Simulation summary

Calculations on a sheet of Hf3S4Te2 (C2/m) (1 layer) with r2SCAN+D3(BJ) yield a workfunction of 5.0 eV. With PBEsol, we obtain for NiHfSi₃ (Cmmm) a bulk modulus of 162 GPa. Calculations on Rh(Sn) in cubic barium stannate (Pm3̄m) (substitution level 1/8) with B3LYP yield a calculated largest energy gap near the Fermi level of 1.336 eV, a calculated occupied-unoccupied gap of 0.000 eV, a net spin magnetisation per cell of 1 μB and a largest local spin magnetic moment μ_spin of 0.587 μB. In the lab, undoped BaSnO3 (perovskite, Pm-3m) shows a band gap of 3.1 eV. With r2SCAN, we obtain for the (110) Zn₄NiMg₅ surface (P4/mmm) (d_slab = 9.0 Å) (remark: doubtful: the cells may differ in a second way, such as a distortion that only some of them made, so their differences needn't come from the stated change) a workfunction of 3.9 eV. Calculations on the (100) Ni₆SiS₂ surface (I4mm) (d_slab = 6.9 Å) with SG4 yield a density of electronic states g(E) within roughly 0.2 eV on either side of the Fermi level of 0.783 states/eV per atom. With HSE06, we obtain for the (100) surface of Hf2TiCrN4 (I-4m2) (6.6 Å film) (remark: doubtful: it includes the strain energy of another functional's geometry) a surface energy σ of 1.1 J m⁻². Calculations on Ba(Sr) (next to 6 P and 8 Pd) in Pd₃Sr₂P₃ (Immm) (substitution level 1/8) with vdW-DF-cx yield a density of electronic states g(E) within roughly 0.4 eV on either side of the Fermi level of 0.375 states/eV per atom. Calculations on the (100) PtLaGe₃ surface (P2/m) (d_slab = 4.2 Å) with HISS yield a density of electronic states g(E) within roughly 0.2 eV on either side of the Fermi level of 0.450 states/eV per atom.